DFT results

In2VAsO8 (I-4, no. 82) was studied in HSE06, where its calculated E_g equals 3.90 eV. Cu4Hg2SnGeSe8 (Amm2) (on the lattice of Cu4Hg2SnGeS8) was studied in HSE06, where its calculated E_g equals 0.80 eV. Within r2SCAN, rock-salt ThN (Fm-3m, no. 225) is found to have a calculated E_g of 0.00 eV. Within HSE06, HfTaV2O6 (R3, no. 146) (under an applied pressure of 5 GPa) is found to have a calculated E_g of 0.00 eV.